a-In–Ga–Zn–O with cation ratio In:Ga:Zn = 4:1:1, O atom (of those within 4 Å) whose 1s level changes most at an O vacancy (charge 0) by DFT-r2SCAN (remark: such values missed their lab check; a learned potential made the glass; some sites may ionize in a larger cell; some sites aren't minima in HSE06; some sites include a lasting rearrangement of the glass) -> mean ¹⁷O abs(C_Q), 3 sites bonded to 3 In 4.87 MHz, mean magnitude of the ¹⁷O quadrupolar coupling constant C_Q over the 3 sites coordinated by 3 In and 1 Zn 2.98 MHz, mean ¹⁷O abs(C_Q), 6 sites bonded to 4 In 2.34 MHz
amorphous In-Ga-Zn oxide (In:Ga:Zn = 1:2:1), O atom (of those within 4 Å) whose 1s level changes most at interstitial H (charge -1) by DFT-r2SCAN (remark: such values missed their lab check; a learned potential made the glass; most sites include a lasting rearrangement of the glass; most sites probably have a lower form) -> mean absolute ¹⁷O NQCC (C_Q) of 31 oxygen sites 4.05 MHz, 31-site minimum of the magnitude of C_Q = eQV_zz/h for O-17 2.32 MHz, maximum magnitude of the ¹⁷O quadrupolar coupling constant C_Q over 31 sites 6.59 MHz, 1σ spread in the magnitude of C_Q(¹⁷O) across 31 sites 1.13 MHz, mean magnitude of the ¹⁷O quadrupolar coupling constant C_Q over the 6 sites coordinated by 2 Ga and 1 Zn 4.94 MHz, mean magnitude of the ¹⁷O quadrupolar coupling constant C_Q over the 4 sites coordinated by 1 In and 2 Ga 4.23 MHz